Simulation summary

r²SCAN run on (0 1 0)-oriented Ag₂Pd₃Sn surface in C2/m, 6.2 Å slab finished: mean distance to the closest neighbouring atom = 2.735 Å, film thickness (nucleus to nucleus) = 4.380 Å, smallest interatomic separation = 2.653 Å
HSE run on CsLi2BaBr5 in P4/mmm, Gd substituting for Ba, 1 in 4 finished: calculated widest DOS gap near the Fermi level EF = 4.104 eV, calculated energy of the lowest unoccupied state relative to the highest occupied state = 0.896 eV, net μ_spin per cell = 8 Bohr magnetons, largest on-site spin moment = 7.613 Bohr magnetons